Calculated properties

compound	space group	method	bulk modulus B<sub>0</sub> [GPa]	lab value
La<sub>4</sub>CuGa<sub>3</sub>	P4/mmm	r2SCAN	55	-
Np	Pnma	r2SCAN	157	bulk modulus 118 GPa (α, 298 K, high-pressure X-ray diffraction)
C13H14O4	P-1	r2SCAN+rVV10	14	-
AuIn4	Ccce	r2SCAN	52	-
CaGaAs	Pnma	r2SCAN	51	-
C9H10NO12Tb	P-1	r2SCAN+rVV10	29	-
CaYPdPt	Amm2	r2SCAN	79	-
EuNi<sub>5</sub>As<sub>3</sub>	Cmcm	r2SCAN	138	-
Ba<sub>3</sub>Ir<sub>2</sub>Ga<sub>3</sub>	Cmcm	r2SCAN	42	-
BaPr<sub>2</sub>PdO<sub>5</sub>	P4/mbm	r2SCAN	131	-
Hf<sub>3</sub>MnFe<sub>2</sub>	P4/mmm	r2SCAN	119	-
Ta<sub>3</sub>Ru<sub>3</sub>Pt<sub>2</sub>	Pmmm	r2SCAN	278	-
Na2ZrMo3O12	C2/c	r2SCAN	55	-
Mn<sub>2</sub>FePt<sub>9</sub>	P4/mmm	r2SCAN	235	-
K<sub>5</sub>AuO<sub>2</sub>Se	P4/mmm	r2SCAN+rVV10	29	-
Sc<sub>2</sub>Pt<sub>2</sub>InGa<sub>3</sub>	Cm	r2SCAN	122	-
CaP<sub>3</sub> (calcium triphosphide)	P-1	r2SCAN	55	-
SrCaZnSbP	Cmc2<sub>1</sub>	r2SCAN+rVV10	45	-
La<sub>4</sub>RuGe	C2/c	r2SCAN	36	-
Ti<sub>2</sub>BN	Cmcm	r2SCAN	241	-
Ba<sub>2</sub>HfAs<sub>3</sub>	Cmcm	r2SCAN+rVV10	47	-
TaPd6Zn	P4/mmm	r2SCAN	191	-
bcc elemental iron	-	r2SCAN	174	bulk modulus 160 GPa (bcc)
Mn2Fe3Nb(PO4)6	R3	r2SCAN+U	133	-
V8Sn	I4/mmm	r2SCAN	163	-
YMg<sub>2</sub>Ga<sub>2</sub>	I4/mmm	r2SCAN	63	-
FeAl<sub>5</sub>	Pmma	r2SCAN	89	-
CsFe(SO<sub>4</sub>)<sub>2</sub>	P-3	r2SCAN+U	29	-
Sn<sub>4</sub>TeSe<sub>2</sub>S	P2/m	r2SCAN+rVV10	54	-
HfTa<sub>3</sub>Si<sub>2</sub>	Fmm2	r2SCAN	206	-
InCr<sub>5</sub>S<sub>8</sub>	P1	r2SCAN	60	-
CoPt<sub>2</sub>Al<sub>4</sub>	R-3m	r2SCAN	158	-